trigonal InBPSb (P3m1, #156)
functional: SevenNet-0 (machine-learned potential)
elastic tensor component C44: 12.15 GPa
Hill-averaged Poisson ratio: 0.348
calculated Vickers hardness (empirical relation): 3.081 GPa
polycrystalline P-wave velocity: 4.091 km s⁻¹
transverse acoustic velocity vT in polycrystalline form: 1.973 km s⁻¹
Debye temperature (elastic): 235.5 K